Computed values

compound & method & remark & result \\
\hline
tetragonal manganese(II) fluoride (100)/tetragonal silver hexafluorotantalate (001) junction & r2SCAN+rVV10 & - & separation work 0.44 J/m2; shortest distance across the interface 2.29 Å; potential step due to the interface dipole 0.70 eV \\
cubic SrMg(100)/hexagonal molybdenum mononitride (10-10) junction & r2SCAN+rVV10 & - & separation work 2.17 J/m2; shortest distance across the interface 2.16 Å; Φ(SrMg) − Φ(MoN) -1.06 eV \\
orthorhombic barium metaplumbate (110)/orthorhombic InGaN2(100) [wurtzite (11-20)] junction & r2SCAN+rVV10 & - & separation work 1.66 J/m2; shortest distance across the interface 1.86 Å; potential step due to the interface dipole -0.39 eV \\
quartz-structured silica(0001)–titanium nitride (001) interface & r2SCAN+rVV10 & this method failed a lab check: a work of adhesion's change between two substrates & ideal work of separation (W_sep) 0.35 J/m2; W_ad (capped at 2γ_metal) 0.35 J/m2; contact angle 144 ° \\
tetragonal copper gallium telluride (110)/tetragonal zinc tin arsenide (110) junction & r2SCAN+rVV10 & - & separation work 1.29 J/m2; minimum film–substrate interatomic distance 2.33 Å; interface dipole barrier -0.10 eV \\
tantalum nitride (10-11) (P-62m)/rhombohedral HgIn(01-12) junction & r2SCAN+rVV10 & - & separation work 1.71 J/m2; shortest distance across the interface 2.28 Å; Φ(TaN) − Φ(HgIn) -0.01 eV \\
tetragonal BST50(100) [perovskite (110)]/cubic gadolinium oxide (110) junction & r2SCAN+rVV10 & - & separation work 1.48 J/m2; shortest distance across the interface 2.25 Å \\
hexagonal PtSn(10-11)/rhombohedral RbLuS2(0001) junction & r2SCAN+rVV10 & this method failed a lab check: work of separation & separation work 0.45 J/m2 \\
cubic zinc selenide (110)/orthorhombic BaB2Se6(001) junction & r2SCAN+rVV10 & - & separation work 0.22 J/m2; shortest distance across the interface 3.52 Å; potential step due to the interface dipole 0.00 eV \\
tetragonal zinc tin arsenide (110)/tetragonal InGaP2(112) [zincblende (110)] junction, lattice match 3 & r2SCAN+rVV10 & - & separation work 1.69 J/m2; minimum film–substrate interatomic distance 2.33 Å; interface dipole barrier -0.03 eV \\
cubic ceria(110)/cubic lanthanum aluminate (110) junction & r2SCAN+rVV10 & - & separation work 1.42 J/m2; shortest distance across the interface 2.27 Å; potential step due to the interface dipole -1.78 eV \\
Ti-terminated Ti2GaC(0001)–copper(111) interface & r2SCAN+rVV10 & - & ideal work of separation (W_sep) 4.21 J/m2; W_ad (capped at 2γ_metal) 3.71 J/m2; contact angle 0 °; interfacial distance 2.24 Å \\
trigonal calcium iodide (0001)/cubic aluminum arsenide (110) junction & r2SCAN+rVV10 & - & separation work 0.18 J/m2; shortest distance across the interface 3.89 Å; potential step due to the interface dipole -0.21 eV \\
hexagonal aluminum nitride (10-10)/monoclinic yttrium oxyorthogermanate (20-1) junction & r2SCAN+rVV10 & - & separation work 1.65 J/m2; shortest distance across the interface 1.75 Å; potential step due to the interface dipole 0.26 eV \\
monoclinic zirconium tritelluride (10-1)/tetragonal copper aluminum diselenide (110) junction & r2SCAN+rVV10 & this method failed a lab check: work of separation & separation work 0.55 J/m2 \\
trigonal tellurium(10-10)/cubic nickel oxide (100) junction & r2SCAN+rVV10 & - & separation work 0.62 J/m2; shortest distance across the interface 2.69 Å; potential step due to the interface dipole -0.08 eV \\
monoclinic gallium(III) selenide (010)/cubic strontium titanate (110) junction & r2SCAN+rVV10 & - & separation work 1.02 J/m2; shortest distance across the interface 1.88 Å; potential step due to the interface dipole 1.04 eV \\
Pm-3m PdCu3(100) on Pcca BiGaO3(001) & r2SCAN+rVV10 & this method failed a lab check: work of separation & separation work 1.16 J/m2 \\
cubic platinum diarsenide (100)/tetragonal tin monoxide (001) junction & r2SCAN+rVV10 & - & separation work 0.70 J/m2; shortest distance across the interface 2.57 Å; potential step due to the interface dipole 1.04 eV \\
trigonal GST(0001)/tetragonal gadolinium vanadate (100) junction & r2SCAN+rVV10 & - & separation work 0.33 J/m2; shortest distance across the interface 3.10 Å; potential step due to the interface dipole -0.18 eV \\
hexagonal silicon nitride (10-10)/rhombohedral RbPrSe2(0001) junction & r2SCAN+rVV10 & - & separation work 0.47 J/m2; shortest distance across the interface 2.77 Å; potential step due to the interface dipole 3.11 eV \\
tetragonal Nb5Se4(110)/cubic Sr3SnO(110) junction & r2SCAN+rVV10 & - & separation work 1.05 J/m2; shortest distance across the interface 2.88 Å; Φ(Nb5Se4) − Φ(Sr3SnO) 1.85 eV \\
cubic palladium(111)/rhombohedral tellurium trioxide (0001) junction & r2SCAN+rVV10 & this method failed a lab check: work of separation & separation work 2.73 J/m2 \\
zirconium nitride (001)–gallium(010) interface & r2SCAN+rVV10 & - & ideal work of separation (W_sep) 1.69 J/m2; W_ad (capped at 2γ_metal) 1.69 J/m2; contact angle 74 °; interfacial distance 2.46 Å \\